Computed values

Crystal	System	Functional	Remark	Result
isolated neutral Cu–W atom pair	lowest state found, impact parameter b = 0, vs. E_cm	scalar-relativistic PBE0	not checked against measurements	r_min(E = 300 eV) 0.860 angstrom; r_min(E = 1000 eV) 0.650 angstrom; r_min(E = 3000 eV) 0.4756 angstrom
4H-silicon carbide	Fe-on-Si substitution, 4H polytype, charge -1, spin 5/2, on the hexagonal site of Si, about C3v symmetry, nucleus: C with 3 Si at 1.84 to 1.85 Å and 1 Fe at 2.01 Å, 2.01 Å from the atom with the most spin	HSE06 hybrid DFT	-	isotropic ¹³C hyperfine coupling constant 4.26 MHz; anisotropic ¹³C HFC A_aniso (A∥ = A_iso + 2A_aniso) 2.47 MHz; site spin magnetisation (Voronoi-cell integration) 0.131 electrons; s-orbital spin population in the atom's PAW sphere 0.004 electrons; site-projected net spin of p character (PAW sphere) 0.052 electrons
β-Si3N4(0001) with 6.0 NH2 and 6.0 NH per nm²	etch step (*N)2(*NH)HfF + HF(g) + H2O(g) → (*N)2HfF2···*NH2 + H2O(g) (HF adding across the Hf-N back bond (to *NH), with H2O as the proton's relay; Hf in place of the reacting Si atom; the site also has a dative bond to *NH), 1.50 nm² cell	HSE06-D3(BJ)//r2SCAN+rVV10	r2SCAN+rVV10 missed its lab check on barriers	forward barrier from the adsorbed state 0.44 eV; relative TS energy (separated reactants = 0) -0.72 eV; energy barrier for the back reaction from the adsorbed product complex 1.17 eV; overall reaction barrier, taken as the greatest climb from any state to a later one on the energy profile including desorption 0.44 eV
the gas-phase ion-pair formation e⁻ + NHEt → C2H5⁺ + NH⁻ + e⁻	parent molecule: ethylaminyl radical	r2SCAN-D4//ωB97X-D3(BJ)	not checked against measurements	thermochemical threshold at 0 K 11.20 eV